Crystal; Symmetry; Functional; Incompressibility [GPa]
O12 Sn1 Ti1 Zr4; P2_1; r²SCAN; 174
Cd1 Cl2 Pt1 Te2; P-3m1; r2SCAN+rVV10; 29